Simulation summary

ωB97M-V//ωB97X-D3(BJ) predicts that the gas-phase dissociative ionization e⁻ + MoCl4(thf)2 → MoCl4(thf) + THF⁺ + 2 e⁻ (thf: tetrahydrofuran) (remark: not checked against measurements) has a thermochemical threshold Eth(0 K) of 10.01 eV.
r2SCAN ΔSCF on r2SCAN+rVV10 geometries gives a surface N atom (bonded to H and 3 Ti, and to Hf of the adsorbate; donating an H bond to F; level with the adsorbate-free surface's top heavy atom; one of 3 alike) beside intact adsorbed HfF4 on NH-terminated TiN(111) (1 ML of NH on the sites of the next N layer) (at a coverage of 1.08/nm²) (remark: its lab check passed, but had no case like this; an idealized termination) a N 1s binding energy (referenced to the Fermi level, calibrated to one measured line) of 396.75 eV, a XPS chemical shift of N 1s from the substrate component of -0.46 eV, an initial-state contribution to the N 1s core-level shift relative to the substrate peak of -1.01 eV and a final-state (screening) contribution to the N 1s binding energy shift from the substrate line of 0.55 eV.
r2SCAN ΔSCF gives an In dopant on a Ga site next to a Ga self-interstitial in β-Ga2O3 (space group #12) (charge +3, on the Ga site with 4 O at 1.84 to 1.87 Å and the Ga site with 6 O at 1.94 to 2.07 Å, atom: In with 6 O at 2.08 to 2.22 Å, part of the defect) (remark: such values missed their lab check, which had only other elements) an In 3d core-level shift with respect to In_Ga in the 0 charge state of 1.18 eV, an In 3d initial-state CLS vs. In_Ga (q = 0) of 1.19 eV and a final-state contribution to the In 3d core-level shift relative to In on the Ga site in charge state 0 of -0.01 eV.
optB88-vdW//rev-vdW-DF2 predicts that MoO2(acac)2 adsorbed on Mo(110) precovered with 4.6 NH per nm² (1.75 nm² cell, acac: acetylacetonate) (remark: the same calculation in rev-vdW-DF2 missed its lab check on clean surfaces) has an E_ads (negative if bound) of -5.50 eV.
r2SCAN+rVV10 gives perovskite-phase BaTiO3 with C occupying 1 of the Ti sites in 8 formula units (R3m, cell relaxed at zero pressure) (remark: not checked against measurements; functionals give different forms of the perovskite cell) an O contribution to the valence band maximum of 0.99, a proportion of the conduction band edge derived from titanium states of 0.90 and a proportion of the conduction band edge derived from oxygen states of 0.09.
PBEsol on r2SCAN+rVV10 geometries gives anatase TiO2 with 1 Be for Ti and 1 W for Ti in 16 formula units (lowest arrangement found, stress-free, space group P1, the ideal anatase cell's axes a ≤ b) (remark: not checked against measurements) a site-averaged aa component of the Ti Born effective charge tensor of 6.42 e, a mean Ti BEC along b of 6.30 e, a mean cc component of the Born effective charge tensor of Ti of 5.59 e, a site-averaged aa component of the W Born effective charge tensor of 7.87 e, a mean W BEC along b of 7.79 e and a mean cc component of the Born effective charge tensor of W of 6.64 e.
DFT-r2SCAN predicts that a Ga atom (bonded to 4 O; 3.99 Å from the defect) at an O vacancy (charge 0; the missing O was bonded to 1 In and 2 Ga; nearest metals Ga at 1.5 Å, In at 2.1 Å, Ga at 2.1 Å, In at 3.0 Å and In at 3.5 Å) in amorphous In-Ga oxide (In:Ga = 2:1) (remark: such values missed their lab check; a learned potential made the glass) has a C_Q(⁷¹Ga) of 23.0 MHz and a ηQ of 0.89.
DFT-r2SCAN predicts that V_Ga near the Al2O3/(110)-oriented In0.5Ga0.5As interface (5.0 Å into the In0.5Ga0.5As from interface 1, the upper (110) face of In0.5Ga0.5As against Al2O3, at a site bonded to 4 As, Fermi level at the VBM of In0.5Ga0.5As, against α-Ga) (remark: one site in one model; not checked against measurements) has a formation energy, charge state -1 of 3.19 eV.